First-principles data

| Formula | System | Functional | Remark | Result |
|---|---|---|---|---|
| gas-phase reaction AlF(OH)2 → AlF(OH) + OH | - | r²SCAN-D4//PBE0-D3(BJ) | not checked against measurements | enthalpy of bond dissociation at 298 K 514.3 kJ mol⁻¹ |
| gas-phase reaction PbH → Pb + H | - | r²SCAN-D4//PBE0-D3(BJ) | spin-orbit coupling is treated only roughly | enthalpy of bond dissociation at 298 K 178.6 kJ mol⁻¹ |
| gas-phase reaction RuCpCl(CO)2 → RuCl(CO)2 + Cp | - | PBE0-D3(BJ) | not checked against measurements | enthalpy of bond dissociation at 298 K 327.7 kJ mol⁻¹; molar reaction entropy Δ_rS_m at 298 K and 1 bar 219 J/(mol K) |
| gas-phase reaction SnF4(thf) → SnF4 + THF | thf: tetrahydrofuran | CCSD(T)//PBE0-D3(BJ) | not checked against measurements | enthalpy of bond dissociation at 298 K 102.5 kJ mol⁻¹ |
| the gas-phase reaction PMe2Br → PMe2 + Br | - | PBE0-D3(BJ) | - | enthalpy of bond dissociation at 298 K 291.4 kJ mol⁻¹; molar reaction entropy Δ_rS_m at 298 K and 1 bar 133 J/(mol K) |
| the gas-phase reaction CoCl2(NMe3) → CoCl2 + NMe3 | - | r²SCAN-D4//PBE0-D3(BJ) | this method missed its lab check | enthalpy of bond dissociation at 298 K 122.2 kJ mol⁻¹ |
| gas-phase reaction Zr(NMe2)3(O2CH) → Zr(NMe2)3 + O2CH | - | PBE0-D3(BJ) | not checked against measurements; the functionals disagree widely | enthalpy of bond dissociation at 298 K 519.8 kJ mol⁻¹; molar reaction entropy Δ_rS_m at 298 K and 1 bar 174 J/(mol K) |
| gas-phase reaction BCl2(OiPr) → BCl(OiPr) + Cl | - | PBE0-D3(BJ) | not checked against measurements | enthalpy of bond dissociation at 298 K 494.2 kJ mol⁻¹; molar reaction entropy Δ_rS_m at 298 K and 1 bar 142 J/(mol K) |
| gas-phase reaction PdCl → Pd + Cl | - | PBE0-D3(BJ) | not checked against measurements | enthalpy of bond dissociation at 298 K 290.0 kJ mol⁻¹; molar reaction entropy Δ_rS_m at 298 K and 1 bar 81 J/(mol K) |
| gas-phase reaction SnH2Cl2 → SnHCl2 + H | - | PBE0-D3(BJ) | - | enthalpy of bond dissociation at 298 K 287.2 kJ mol⁻¹; molar reaction entropy Δ_rS_m at 298 K and 1 bar 123 J/(mol K) |
| gas-phase reaction Mo(EtCp)2H2 → Mo(EtCp)H2 + EtCp | - | ωB97M-V//PBE0-D3(BJ) | not checked against measurements; unsure, as CCSD(T) disagrees; a ground state's spin is unsure | enthalpy of bond dissociation at 298 K 481.1 kJ mol⁻¹; reaction Gibbs free energy at 298 K and 1 bar 401 kJ mol⁻¹; reaction Gibbs free energy at 500 K and 1 bar 346 kJ mol⁻¹; reaction Gibbs free energy at 700 K and 1 bar 290 kJ mol⁻¹ |
| gas-phase reaction Ti(MeCp)(OMe)3 → Ti(MeCp)(OMe)2 + OMe | - | r²SCAN-D4//PBE0-D3(BJ) | not checked against measurements | enthalpy of bond dissociation at 298 K 358.0 kJ mol⁻¹ |
| gas-phase reaction B(NMe2)2(OiPr) → B(NMe2)2 + OiPr | - | ωB97M-V//PBE0-D3(BJ) | not checked against measurements | enthalpy of bond dissociation at 298 K 542.2 kJ mol⁻¹; reaction Gibbs free energy at 298 K and 1 bar 482 kJ mol⁻¹; reaction Gibbs free energy at 500 K and 1 bar 439 kJ mol⁻¹; reaction Gibbs free energy at 700 K and 1 bar 397 kJ mol⁻¹ |
| gas-phase reaction InMe2(SH) → InMe2 + SH | - | ωB97M-V//PBE0-D3(BJ) | not checked against measurements | enthalpy of bond dissociation at 298 K 336.2 kJ mol⁻¹; reaction Gibbs free energy at 298 K and 1 bar 293 kJ mol⁻¹; reaction Gibbs free energy at 500 K and 1 bar 263 kJ mol⁻¹; reaction Gibbs free energy at 700 K and 1 bar 233 kJ mol⁻¹ |
| gas-phase reaction AlMe2(NiPr2) → AlMe2 + NiPr2 | - | CCSD(T)//PBE0-D3(BJ) | not checked against measurements | enthalpy of bond dissociation at 298 K 392.7 kJ mol⁻¹ |
| gas-phase reaction Ti(nPr)(NMe2)3 → Ti(NMe2)3 + nPr | - | ωB97M(2)//PBE0-D3(BJ) | - | enthalpy of bond dissociation at 298 K 265.6 kJ mol⁻¹ |
| the gas-phase reaction SiCl2(C2H4) → SiCl2 + C2H4 | - | ωB97M(2)//PBE0-D3(BJ) | not checked against measurements | enthalpy of bond dissociation at 298 K 95.8 kJ mol⁻¹ |
| gas-phase reaction AlH2(OMe) → AlH2 + OMe | - | ωB97M(2)//PBE0-D3(BJ) | not checked against measurements | enthalpy of bond dissociation at 298 K 484.8 kJ mol⁻¹ |
| gas-phase reaction TaCl(OH)4 → TaCl(OH)3 + OH | - | ωB97M(2)//PBE0-D3(BJ) | not checked against measurements | enthalpy of bond dissociation at 298 K 472.1 kJ mol⁻¹ |
| gas-phase reaction GeCl4(OH2) → GeCl4 + H2O | - | ωB97M-V//PBE0-D3(BJ) | not checked against measurements; a ligand is only loosely held | enthalpy of bond dissociation at 298 K 6.8 kJ mol⁻¹; reaction Gibbs free energy at 298 K and 1 bar -18 kJ mol⁻¹; reaction Gibbs free energy at 500 K and 1 bar -38 kJ mol⁻¹; reaction Gibbs free energy at 700 K and 1 bar -58 kJ mol⁻¹ |
| the gas-phase reaction AuMe(C2Me2) → AuMe + butyne | C2Me2: 2-butyne, butyne: 2-butyne | PBE0-D3(BJ) | this method missed its lab check | enthalpy of bond dissociation at 298 K 120.4 kJ mol⁻¹; molar reaction entropy Δ_rS_m at 298 K and 1 bar 134 J/(mol K) |
| the gas-phase reaction Sn(NMe2)(OH)3 → Sn(OH)3 + NMe2 | - | CCSD(T)//PBE0-D3(BJ) | not checked against measurements | enthalpy of bond dissociation at 298 K 260.0 kJ mol⁻¹ |
| gas-phase reaction Cr(PF3)3 → Cr(PF3)2 + PF3 | - | PBE0-D3(BJ) | this method missed its lab check; a ground state's spin is unsure | enthalpy of bond dissociation at 298 K 110.4 kJ mol⁻¹; molar reaction entropy Δ_rS_m at 298 K and 1 bar 156 J/(mol K) |
| gas-phase reaction Pd(PF3)4 → Pd(PF3)3 + PF3 | - | ωB97M(2)//PBE0-D3(BJ) | not checked against measurements | enthalpy of bond dissociation at 298 K 92.5 kJ mol⁻¹ |
| gas-phase reaction SiF4(SMe2) → SiF4 + Me2S | - | PBE0-D3(BJ) | not checked against measurements; a ligand is only loosely held | enthalpy of bond dissociation at 298 K 14.4 kJ mol⁻¹; molar reaction entropy Δ_rS_m at 298 K and 1 bar 122 J/(mol K) |
| gas-phase reaction Si(NMe2)3(OCH2CF3) → Si(NMe2)3 + OCH2CF3 | - | PBE0-D3(BJ) | not checked against measurements | enthalpy of bond dissociation at 298 K 487.3 kJ mol⁻¹; molar reaction entropy Δ_rS_m at 298 K and 1 bar 219 J/(mol K) |
| gas-phase reaction SnCl2(OH2) → SnCl2 + H2O | - | ωB97M-V//PBE0-D3(BJ) | not checked against measurements | enthalpy of bond dissociation at 298 K 65.6 kJ mol⁻¹; reaction Gibbs free energy at 298 K and 1 bar 26 kJ mol⁻¹; reaction Gibbs free energy at 500 K and 1 bar -1 kJ mol⁻¹; reaction Gibbs free energy at 700 K and 1 bar -27 kJ mol⁻¹ |
| gas-phase reaction TaF2 → TaF + F | - | PBE0-D3(BJ) | a ground state's spin is unsure; spin-orbit coupling is treated only roughly | enthalpy of bond dissociation at 298 K 658.5 kJ mol⁻¹; molar reaction entropy Δ_rS_m at 298 K and 1 bar 104 J/(mol K) |
| gas-phase reaction Mg(CF3)2 → Mg(CF3) + CF3 | - | r²SCAN-D4//PBE0-D3(BJ) | not checked against measurements | enthalpy of bond dissociation at 298 K 236.2 kJ mol⁻¹ |
| gas-phase reaction TaCl5 → TaCl4 + Cl | - | CCSD(T)//PBE0-D3(BJ) | - | enthalpy of bond dissociation at 298 K 346.9 kJ mol⁻¹ |
| the gas-phase reaction Zr(MeCp)I3 → Zr(MeCp)I2 + I | - | ωB97M(2)//PBE0-D3(BJ) | not checked against measurements | enthalpy of bond dissociation at 298 K 319.1 kJ mol⁻¹ |
| gas-phase reaction InMe2(OSiH3) → InMe2 + OSiH3 | - | CCSD(T)//PBE0-D3(BJ) | not checked against measurements | enthalpy of bond dissociation at 298 K 426.6 kJ mol⁻¹ |